Computed values

At the r²SCAN+rVV10 level, a gain peak (mostly the antisymmetric deformation of CH3 bonded to Si) in the infrared difference spectrum (after less before, reacting groups only, field normal to the surface, 20 cm-1 line width) of the step N-H* + SiMe3(NMe2) → N-SiMe3* + HNMe2 on m-HfO₂(001), aminated, with bridging NH₂ and bridging OH densities of 3.8 and 3.8 per nm² respectively (cell area 1.1 nm²) (remark: not checked against measurements; the product may have lower forms) shows a per-cell gain in infrared absorption intensity, given as that of one equally tall line of 5.3 km/mol.